- Zn2GeS4 [No. 121], (1 0 1) surface, 14.0-Å-thick slab: PET-MAD-S 1.6 (machine-learned potential) surface energy 0.4 J/m²
- tetragonal Sr2MgWO6, neutral magnesium vacancy (V_Mg), supercell of 40 atoms: PBE (remark: doubtful: the moment doesn't fit the electron count, so bands are partly filled on this k-mesh) net spin moment of the cell 0.701 μB, largest spin moment on one atom 0.115 μB
- Pb4Se3S [No. 221]: rVV10+SOC bulk modulus 50 GPa
- InP [I-4m2], C substituting for P, under -1.5% of biaxial strain in the (001) plane, 1 in 16: PBE+D4 (remark: doubtful: it includes the strain energy of another functional's geometry) substitution energy 3.1 eV
- SnSSe, neutral tin vacancy (V_Sn) (next to 4 S and 2 Se) in a sheet, 27-atom supercell, elemental reference states: PET-OMat-S (machine-learned potential) defect formation energy 3.2 eV
- ilmenite NaNbO3: LDA (remark: doubtful: it includes the strain energy of another functional's geometry) energy of formation -2.8 eV per atom [lab value: NaNbO3 (orthorhombic, Pbcm): formation enthalpy -1287 kJ/mol (298 K)]
- NaBiAsBr [No. 160], atomically thin sheet, 2L: LDA calculated band gap 0.0 eV
- GeSi3 [P3m1], (11-20) surface, 5.8 Å film, hydrogen-capped: LDA distance between the film's outermost nuclei other than H 3.856 Å, shortest distance between two atoms other than H 2.329 Å